First-principles data

r²SCAN on r²SCAN+rVV10 geometries predicts that a C atom (in CH3In; bonded to 3 H and In) of reacted InMe3 (split into CH3In (on Ir) and 2 × CH3 (on Ir)) on Ir(111) (clean surface) (adsorption density 0.98 nm⁻²) (remark: other products may be lower; a charge-transfer final state, so the main line may lie higher) has a Bader atomic charge q(C) in the core-hole final state, hole charge counted of -1.20 e and a Bader electrons gained by the adsorbate upon core-hole creation (overestimates the charge transfer) of 0.84. r²SCAN on r²SCAN+rVV10 geometries gives a C atom (in C5H9N2, which has no bond to the surface; bonded to H and 2 N) of reacted 1,3-dimethylimidazol-2-ylidene (turned into C5H9N2 (with H from the slab, with no bond to the surface)) on ruthenium (0001) bearing a complete H adlayer in the fcc positions (adsorption density 0.99 nm⁻²) (remark: other products may be lower; a charge-transfer final state, so the main line may lie higher) a Bader atomic charge q(C) in the core-hole final state, hole charge counted of -0.29 e and a Bader electrons gained by the adsorbate upon core-hole creation (overestimates the charge transfer) of 0.99. r²SCAN on r²SCAN+rVV10 geometries gives a C atom (in CH3O3S; bonded to 3 H and S) of the adsorbed product of the step OH* + MeSO3H → O3SMe* + H2O on α-cristobalite SiO2(101) with 4.9 Q³ silanols/nm² (adsorption density 0.61 nm⁻²) (remark: the product may have lower forms) a ground-state Bader charge of C of -0.16 e, a Bader atomic charge q(C) in the core-hole final state, hole charge counted of -1.19 e and a Bader electrons gained by the adsorbate upon core-hole creation (overestimates the charge transfer) of 0.08. r²SCAN on r²SCAN+rVV10 geometries gives a C atom (bonded to F, and to 2 Si and Ni of the surface) of intact adsorbed CF on clean NiSi(010) (Pnma setting, b the shortest axis) (adsorption density 0.89 nm⁻²) (remark: the thin slab distorts; the surface is metastable, as it has a lower form; a bond of the surface opens) a ground-state Bader charge of C of -0.89 e, a Bader atomic charge q(C) in the core-hole final state, hole charge counted of -1.08 e and a Bader electrons gained by the adsorbate upon core-hole creation (overestimates the charge transfer) of 0.93. r²SCAN on r²SCAN+rVV10 geometries predicts that a C atom (bonded to 3 H and C; one of 2 alike) of gaseous 3-hexyne (free molecule) has a ground-state Bader charge of C of 0.03 e and a Bader atomic charge q(C) in the core-hole final state, hole charge counted of -1.06 e. r²SCAN on r²SCAN+rVV10 geometries predicts that a C atom (bonded to 2 O and C) of intact adsorbed EtCOOH on am-Al2O3 with a surface OH concentration of 7.2 per nm² (adsorption density 0.90 nm⁻²) (remark: one small patch, and a learned potential made the glass; the surface is metastable, as it has a lower form; less sure, as electrons probably drifted into a level that the hole pulls down) has a Bader atomic charge q(C) in the core-hole final state, hole charge counted of 0.49 e and a Bader electrons gained by the adsorbate upon core-hole creation (overestimates the charge transfer) of 0.18. r²SCAN on r²SCAN+rVV10 geometries gives a C atom (in C2H5; bonded to 3 H and C) of reacted ZnEt2 (split into C2H5Zn (on O) and C2H5 (on In)) on bare amorphous InGaZnO4 (coverage 0.86 per nm²) (remark: one small patch, and a learned potential made the glass; other products may be lower) a ground-state Bader charge of C of -0.02 e, a Bader atomic charge q(C) in the core-hole final state, hole charge counted of -1.09 e and a Bader electrons gained by the adsorbate upon core-hole creation (overestimates the charge transfer) of 0.21. r²SCAN on r²SCAN+rVV10 geometries predicts that a C atom (bonded to 2 H, C and Al; one of 3 alike) of gaseous triethylaluminium (AlEt3) (free molecule) has a ground-state Bader charge of C of -0.70 e and a Bader atomic charge q(C) in the core-hole final state, hole charge counted of -1.33 e. r²SCAN on r²SCAN+rVV10 geometries predicts that a C atom (in C5H13AlO; bonded to 3 H and Al; one of 2 alike) of reacted AlMe2(OiPr) (inserted into a surface Si-Si bond) on Si(100)-(2×1), with one H on each dimer atom (coverage 0.85 per nm²) (remark: other products may be lower) has a ground-state Bader charge of C of -0.66 e, a Bader atomic charge q(C) in the core-hole final state, hole charge counted of -1.35 e and a Bader electrons gained by the adsorbate upon core-hole creation (overestimates the charge transfer) of 0.17. r²SCAN on r²SCAN+rVV10 geometries gives a C atom (bonded to 3 H and C; one of 2 alike) of gaseous (bis(trimethylsilyl)amido)diethylindium (InEt2(hmds)) (free molecule) a ground-state Bader charge of C of 0.04 e and a Bader atomic charge q(C) in the core-hole final state, hole charge counted of -1.10 e. r²SCAN on r²SCAN+rVV10 geometries gives a C atom (in CH3; bonded to 3 H, and to 3 Rh of the surface) of the adsorbed product of the step InMe3 → InMe2* + Me* on Rh(111) (clean surface) (adsorption density 1.01 nm⁻²) (remark: the product may have lower forms) a ground-state Bader charge of C of -0.38 e, a Bader atomic charge q(C) in the core-hole final state, hole charge counted of -1.17 e and a Bader electrons gained by the adsorbate upon core-hole creation (overestimates the charge transfer) of 0.75. r2SCAN predicts that C trapped at a vacancy of Au in AuAl2 (Fm-3m) (C next to 6 Al) has a partial charge on carbon from Bader analysis of -2.72 e and a carbon atomic volume V from Bader partitioning of 23.1 Å^3. r2SCAN gives a substitutional zirconium impurity at the silicon site (ZrSi) in 4H-SiC (4H polytype, charge 0, on the Si site with 4 C at 1.88 to 1.89 Å, atom: C with 3 Si at 1.84 to 1.85 Å and 1 Zr at 2.11 Å, 2.1 Å from the defect) a ground-state Bader charge of C of -2.57 e and a C Bader charge variation ΔQ with respect to the perfect lattice of 0.16 e. r²SCAN on r²SCAN+rVV10 geometries predicts that a C atom (in C2H6Al; bonded to 3 H and Al) of the adsorbed product of the step AlMe3 → AlMe2* + Me* on W(110) (clean surface) (adsorption density 0.88 nm⁻²) (remark: the product may have lower forms) has a ground-state Bader charge of C of -0.73 e, a Bader atomic charge q(C) in the core-hole final state, hole charge counted of -1.36 e and a Bader electrons gained by the adsorbate upon core-hole creation (overestimates the charge transfer) of 0.69. r²SCAN on r²SCAN+rVV10 geometries predicts that a C atom (bonded to 2 C and O) of intact adsorbed hexafluoroacetylacetone (enol) on clean p(2×2)-reconstructed Si0.5Ge0.5(100) surface with asymmetric dimers (adsorption density 0.82 nm⁻²) (remark: one random arrangement of the alloy; less sure, as electrons probably drifted into a level that the hole pulls down) has a Bader atomic charge q(C) in the core-hole final state, hole charge counted of -0.53 e and a Bader electrons gained by the adsorbate upon core-hole creation (overestimates the charge transfer) of 0.33. r²SCAN on r²SCAN+rVV10 geometries gives a C atom (in C2H5Zn; bonded to 2 H, C and Zn, and to Si of the surface) of reacted ZnEt2 (split into C2H5Zn (on N and Si) and C2H5 (on Si)) on bare (0001)-oriented β-Si3N4 surface (adsorption density 0.67 nm⁻²) (remark: the surface is metastable, as it has a lower form; other products may be lower) a ground-state Bader charge of C of -0.65 e, a Bader atomic charge q(C) in the core-hole final state, hole charge counted of -1.32 e and a Bader electrons gained by the adsorbate upon core-hole creation (overestimates the charge transfer) of 0.34.